First-principles data

ε-InSe was studied in r2SCAN+rVV10, where its ΔE_vac across an isolated layer equals 0.00 eV.

stibioclaudetite (SbAsO3) was studied in r2SCAN+D4, where its ΔE_vac across an isolated layer equals 0.00 eV.

beta-GaS (P63/mmc, no. 194) was studied in vdW-DF3-opt2, where its ΔE_vac across an isolated layer equals 0.00 eV.

Within r2SCAN+rVV10, kawazulite (Bi2Te2Se) is found to have a ΔE_vac across an isolated layer of 0.00 eV.

WNCl3 (P-1) was studied in r2SCAN+D4, where its ΔE_vac across an isolated layer equals 0.00 eV.

Within vdW-DF-cx, tetradymite (Bi2Te2S) is found to have a ΔE_vac across an isolated layer of 0.00 eV.

Sb2Te2S (R-3m, no. 166) was studied in r2SCAN+D4, where its ΔE_vac across an isolated layer equals 0.00 eV.

Sn2As2Te5 (P-3m1, no. 164) was studied in vdW-DF-cx, where its ΔE_vac across an isolated layer equals 0.00 eV.